DFT results

HSE06@PBE run on LuF3 (P-3c1), +3.6% uniaxial strain along [0001], other dimensions held finished: calculated band gap = 10.33 eV
DFT-r2SCAN run on Si2GeP4 (P2_1/m) (remark: doubtful: the gap is so narrow that the bands may be crossed or inverted) finished: calculated band gap = 0.08 eV
HSE06@PBE run on fluorite-type barium fluoride, biaxial ε_∥ = -1%, (110) plane finished: calculated band gap = 8.67 eV; vs observed: unstrained BaF2 (Fm-3m): band gap = 10.6 eV
DFT-HSE06 run on Mo3Se5S, two-dimensional (2D) nanosheet, biaxial in-plane strain ε = -0.75% finished: calculated band gap = 2.05 eV
PBEsol0 run on LuNbO4 (P-4m2), on the lattice of ScNbO4 finished: calculated band gap = 3.68 eV
DFT (LDA) run on Mo3IrO8 (R-3) finished: calculated band gap = 0.00 eV
DFT (LDA) run on Hg2CdTe3 (C222) finished: calculated band gap = 0.00 eV
HSE06@PBE run on MgCdSTe (R3m) finished: calculated band gap = 1.44 eV
DFT-PBEsol run on Au6CoSi (P4/mmm) finished: calculated band gap = 0.00 eV
WC run on Y166 (P6/mmm), +2.4% uniaxial strain parallel to [0001] finished: calculated band gap = 0.00 eV
DFT-r2SCAN run on ZrHf4N5 (I4/mmm), biaxial ε_∥ = -1%, (001) plane finished: calculated band gap = 0.00 eV
RPBE run on Cd2AuPtGe2 (R-3m) finished: calculated band gap = 0.00 eV
GW (G0W0@PBE) run on Ga4Te2SeS (P3m1), +2.4% (0001) biaxial strain, out-of-plane dimension fixed (remark: doubtful: the step to a band edge, which was taken from another method's bands, may not hold here) finished: calculated band gap = 0.00 eV
HSE06@PBE run on ZrHfS2Se2, two-dimensional (2D) nanosheet finished: calculated band gap = 1.45 eV
DFT (LDA) run on BAl3As4 (Amm2) finished: calculated band gap = 0.41 eV
r2SCAN+rVV10 run on Mo3WS8 (Cm), +2% uniaxial strain parallel to [010] finished: calculated band gap = 0.86 eV